At the GGA-PBEsol level, Pb₂HgGa₂O₆ (R3̄m, no. 166) shows an electron band mass of 0.34 m₀.
At the r²SCAN level, an atomically thin sheet of PtZrTiS₆ (on the lattice of HfZrTiS6) shows an electron band mass of 1.06 m₀.
According to LDA, SnSi₃C₄ (P4̄3m, no. 215) (-1.6% uniaxial strain along [111]) has an electron band mass of 0.58 m₀.
At the revPBE level, TiSiO₄ (Cmmm, no. 65) shows an electron band mass of 0.85 m₀.
At the GGA-PBE level, LaAlY2O6 (P3m1) shows an electron band mass of 0.58 m₀.
At the GGA-PBEsol level, Sr₂LaNbO₆ (Pmm2, no. 25) (+1.5% biaxial strain in the (001) plane) shows an electron band mass of 0.55 m₀.
According to GGA-PBE, CuAu-I AlInAs₂ has an electron band mass of 0.06 m₀.
According to vdW-DF2, YLuSi₂O₇ (C2, no. 5) (+0.8% biaxial strain in the (001) plane) has an electron band mass of 0.52 m₀.
According to PBE+D3(BJ), SnCdO₂ (P2₁/m, no. 11) has an electron band mass of 0.42 m₀.
At the r²SCAN level, KAlTi2O6 (Pmm2) (remark: doubtful) shows an electron band mass of 2.98 m₀.
At the GGA-PBEsol level, R-Nb₂O₅ (+2% uniaxial strain along [100]) shows an electron band mass of 0.56 m₀. In the lab, unstrained Nb2O5 (phase not stated) shows an electron mass of 3 m_e (density-of-states).
According to GGA-PBE, Lu₂GaAlO₆ (Cm, no. 8) has an electron band mass of 0.35 m₀.
According to GGA-PBEsol, Rb₁₂IClBr₁₀ (C2/m, no. 12) has an electron band mass of 0.31 m₀.
At the GGA-PBEsol level, Sr₂MgPb₂O₇ (P4̄2₁m, no. 113) shows an electron band mass of 0.37 m₀.
According to GGA-PBEsol, Y₃Sc₂GaN₆ (P3m1, no. 156) (+1.6% biaxial strain in the (11-20) plane, other dimensions held) (remark: doubtful: the gap is so narrow that the bands may be inverted) has an electron band mass of 0.24 m₀.
At the r²SCAN level, BaSrHf₂O₆ (P4/mmm, no. 123) (+3.6% shear strain between [110] and [001]) shows an electron band mass of 0.48 m₀.
At the GGA-PBEsol level, KLaSn₂O₆ (Amm2, no. 38) (+2% biaxial strain in the (010) plane, other dimensions held) shows an electron band mass of 0.15 m₀.
At the GGA-PBE level, cubic BaTiO3 (Pm-3m) shows an electron band mass of 0.60 m₀. Experimentally, BaTiO3 (P4mm) has an electron mass of 6.5 m_e.
According to GLLB-SC, MgGeO₃ (C2/m, no. 12) (+3% biaxial strain in the (001) plane) has an electron band mass of 0.38 m₀.
At the r²SCAN level, tetragonal ZrOS shows an electron band mass of 0.44 m₀.
At the r²SCAN level, RbMg₂AsSe (I4̄m2, no. 119) shows an electron band mass of 0.18 m₀.
According to LDA, In2NCl (Pmn21) has an electron band mass of 0.23 m₀.
According to LDA, Zn₂GeSe₃ (P3m1, no. 156) has an electron band mass of 0.52 m₀.
At the LDA level, MgZnTe₂ (P3m1, no. 156) (-1.2% biaxial strain in the (0001) plane) shows an electron band mass of 0.12 m₀.
At the GGA-PBEsol level, CdZnS₂ (Pm, no. 6) (+1.5% biaxial strain in the (001) plane) shows an electron band mass of 0.13 m₀.
At the PBE+D3(BJ)-ATM level, Al₂PAs (P3m1, no. 156) (-4.5% biaxial strain in the (11-20) plane) shows an electron band mass of 0.35 m₀.
At the GGA-PBE level, HfTi₃O₈ (C2/m, no. 12) (-0.8% uniaxial strain along [001]) (remark: doubtful) shows an electron band mass of 0.96 m₀.
At the PBE+U level, MgZn₃O₄ (Pmm2, no. 25) (+1.6% uniaxial strain along [100], other dimensions held) shows an electron band mass of 0.25 m₀.
According to GGA-PBE, Cd₂BeS₂Se (Imm2, no. 44) has an electron band mass of 0.16 m₀.
According to GGA-PBE, TlAu₃O₂ (P3̄m1, no. 164) has an electron band mass of 0.46 m₀.
At the optB88-vdW level, Sc₄AlN₅ (C2/m, no. 12) (remark: doubtful: the gap is so narrow that the bands may be inverted) shows an electron band mass of 0.27 m₀.
At the r²SCAN level, AlBN₂ (R3m, no. 160) (+2% biaxial strain in the (0001) plane, other dimensions held) shows an electron band mass of 0.42 m₀.